Simulation summary

According to r2SCAN, InYb2LiGe2 [Pnma] has an Yb-5d N(EF) per eV per Yb atom of 0.094, an Yb-4f N(EF) per eV per Yb atom of 0.30, an In-5s N(EF) per eV per In atom of 0.011, an In-5p N(EF) per eV per In atom of 0.034, a Ge-4s N(EF) per eV per Ge atom of 0.005 and a Ge-4p N(EF) per eV per Ge atom of 0.060. According to r2SCAN+U, InNiCuF6 [P-31c] has a Cu-3d N(EF) per eV per Cu atom of 1.09, a Ni-3d N(EF) per eV per Ni atom of 0.008, an In-5s N(EF) per eV per In atom of 0.007, an In-5p N(EF) per eV per In atom of 0.003 and a F-2p N(EF) per eV per F atom of 0.010. At the r2SCAN+rVV10 level, Bi3CaBa [Pnna] shows a Ba-5d N(EF) per eV per Ba atom of 0.15, a Ca-3d N(EF) per eV per Ca atom of 0.092, a Bi-6s N(EF) per eV per Bi atom of 0.024 and a Bi-6p N(EF) per eV per Bi atom of 0.28. According to r2SCAN, C15 Ni2Yb has an Yb-5d N(EF) per eV per Yb atom of 0.27, an Yb-4f N(EF) per eV per Yb atom of 3.06 and a Ni-3d N(EF) per eV per Ni atom of 0.71. At the r2SCAN level, InY2CaO [P4/mmm] shows a Ca-3d N(EF) per eV per Ca atom of 0.31, an Y-4d N(EF) per eV per Y atom of 0.79, an In-5s N(EF) per eV per In atom of 0.001, an In-5p N(EF) per eV per In atom of 0.016 and an O-2p N(EF) per eV per O atom of 0.022. According to r2SCAN, CrMn3Se6 [R-3] has a Mn-3d N(EF) per eV per Mn atom of 0.25, a Cr-3d N(EF) per eV per Cr atom of 0.27 and a Se-4p N(EF) per eV per Se atom of 0.41. According to r2SCAN, ZnAgHf [P-6m2] has a Hf-5d N(EF) per eV per Hf atom of 1.01, an Ag-4d N(EF) per eV per Ag atom of 0.071 and a Zn-3d N(EF) per eV per Zn atom of 0.014. At the r2SCAN level, Al3Hf2 [Fdd2] shows a Hf-5d N(EF) per eV per Hf atom of 0.82 and an Al-3p N(EF) per eV per Al atom of 0.15. According to r2SCAN, Ni2La3Si7 [Cmmm] has a La-5d N(EF) per eV per La atom of 0.29, a La-4f N(EF) per eV per La atom of 0.090, a Ni-3d N(EF) per eV per Ni atom of 0.28 and a Si-3p N(EF) per eV per Si atom of 0.23. According to r2SCAN, Ni5Mn3 [Cmmm] has a Mn-3d N(EF) per eV per Mn atom of 0.24 and a Ni-3d N(EF) per eV per Ni atom of 0.72. At the r2SCAN level, Zr3Te [P4/mmm] shows a Zr-4d N(EF) per eV per Zr atom of 0.80, a Te-5s N(EF) per eV per Te atom of 0.025 and a Te-5p N(EF) per eV per Te atom of 0.072. At the r2SCAN level, BeIr5Mg2B2 [P4/mbm] shows an Ir-5d N(EF) per eV per Ir atom of 0.49 and a B-2p N(EF) per eV per B atom of 0.16. At the r2SCAN+U level, RuCuO4 [Pnc2] shows a Cu-3d N(EF) per eV per Cu atom of 0.27, a Ru-4d N(EF) per eV per Ru atom of 0.72 and an O-2p N(EF) per eV per O atom of 0.28. According to r2SCAN, Ga4As3N [P-43m] has a Ga-4s N(EF) per eV per Ga atom of 0.006, a Ga-4p N(EF) per eV per Ga atom of 0.014, an As-4s N(EF) per eV per As atom of 0.00, an As-4p N(EF) per eV per As atom of 0.084 and a N-2p N(EF) per eV per N atom of 0.037. According to r2SCAN, BaYCu10 [Pmmm] has a Ba-5d N(EF) per eV per Ba atom of 0.63, an Y-4d N(EF) per eV per Y atom of 1.08 and a Cu-3d N(EF) per eV per Cu atom of 0.12. At the r2SCAN level, Al8Pd6Mg [R-3] shows a Pd-4d N(EF) per eV per Pd atom of 0.11 and an Al-3p N(EF) per eV per Al atom of 0.26. At the r2SCAN level, Zn4Cu3Pd2 [C2/m] shows a Pd-4d N(EF) per eV per Pd atom of 0.15, a Cu-3d N(EF) per eV per Cu atom of 0.072 and a Zn-3d N(EF) per eV per Zn atom of 0.007. According to r2SCAN, GaCaSr2 [P4/mmm] has a Sr-4d N(EF) per eV per Sr atom of 0.57, a Ca-3d N(EF) per eV per Ca atom of 0.61, a Ga-4s N(EF) per eV per Ga atom of 0.042 and a Ga-4p N(EF) per eV per Ga atom of 0.64. At the r2SCAN level, Sc3Mg2Ru [Cmmm] shows a Sc-3d N(EF) per eV per Sc atom of 0.43 and a Ru-4d N(EF) per eV per Ru atom of 0.16. According to r2SCAN, Ir2Ti2Mg [P4/mbm] has a Ti-3d N(EF) per eV per Ti atom of 0.94 and an Ir-5d N(EF) per eV per Ir atom of 0.26. According to r2SCAN, LaPd6Al [P4/mmm] has a La-5d N(EF) per eV per La atom of 0.33, a La-4f N(EF) per eV per La atom of 0.022, a Pd-4d N(EF) per eV per Pd atom of 0.34 and an Al-3p N(EF) per eV per Al atom of 0.12. At the r2SCAN level, ScZnIn2 [Cmcm] shows a Sc-3d N(EF) per eV per Sc atom of 0.62, a Zn-3d N(EF) per eV per Zn atom of 0.007, an In-5s N(EF) per eV per In atom of 0.033 and an In-5p N(EF) per eV per In atom of 0.20. According to r2SCAN+U+rVV10, Mn2Ag3Cl8 [C2/m] has an Ag-4d N(EF) per eV per Ag atom of 0.60, a Mn-3d N(EF) per eV per Mn atom of 0.15 and a Cl-3p N(EF) per eV per Cl atom of 0.35. According to r2SCAN, LaRhPd2Ga4 [R-3m] has a La-5d N(EF) per eV per La atom of 0.54, a La-4f N(EF) per eV per La atom of 0.11, a Rh-4d N(EF) per eV per Rh atom of 0.38, a Pd-4d N(EF) per eV per Pd atom of 0.18, a Ga-4s N(EF) per eV per Ga atom of 0.047 and a Ga-4p N(EF) per eV per Ga atom of 0.23.